| Crystal | Symmetry | Case | Method | Remark | Result |
|---|---|---|---|---|---|
| HfTa2AlC2 | P63/mmc | - | r2SCAN+SOC | - | density of states within about 0.4 eV of the Fermi level 0.264 states/eV per atom |
| Pt3AuZn4 | P4/mmm, No. 123 | (110) surface plane, 4.0 Å film | DFT (r2SCAN) | - | surface energy 1.5 J/m2 |
| In6P5Sb | P3m1, No. 156 | neutral missing P atom (site 5 of 5), 36-atom cell, from the pure elements | SCAN+rVV10 | doubtful: it includes the strain energy of another functional's geometry | defect formation energy 1.8 eV |
| SrCuZnGe2 | P4/nmm | (100) surface, 6.4 Å film | DFT (r2SCAN) | doubtful | density of states within about 0.2 eV of the Fermi level 0.424 states/eV per atom |
| Zr3SnTe8 | P63mc, No. 186 | neutral missing Te atom (site 4 of 4), 24-atom cell, from the pure elements | DFT (PBEsol) | - | defect formation energy 1.6 eV |
| SnGe2 | I41/amd | (001) surface, 18.0 Å film, hydrogen-capped | HISS | doubtful: this k-mesh is coarse for a metal | ionization energy 4.8 eV |
| VRuCoNi | Pmmm, No. 47 | neutral missing vanadium atom, 32-atom cell | DFT (PBEsol) | - | density of states within about 0.4 eV of the Fermi level 1.115 states/eV per atom; spin polarisation near the Fermi level -4.62 %; net spin moment of the cell 6.46 μB; largest spin moment on one atom 0.665 μB |
| Zr2AuAl3 | R-3m, No. 166 | neutral missing Au atom, 48-atom cell, from the pure elements | hybrid DFT (HSE06) | doubtful: it includes the strain energy of another functional's geometry | defect formation energy 3.0 eV |
| TaPd9Ga2 | I4/mmm, No. 139 | - | hybrid DFT (HSE06) | doubtful: it includes the strain energy of another functional's geometry | energy of formation -0.7 eV/atom |
| Ti3TaWC5 | R3m | neutral C vacancy (site 4 of 5), 40-atom cell, from the pure elements | r2SCAN+rVV10+SOC | doubtful: it includes the strain energy of another functional's geometry | defect formation energy 0.2 eV |
| Y2ScHf3Ir6 | Immm, No. 71 | - | HSE12s | - | density of states within about 0.4 eV of the Fermi level 0.372 states/eV per atom; energy of mixing from ScHfIr2 and YHfIr2 in the I4/mmm structure 1.913 meV/atom |
| WPO5 | C2/c | N substituting for O (site 3 of 3), 1 in 20 | DFT (r2SCAN) | - | substitution energy 2.4 eV |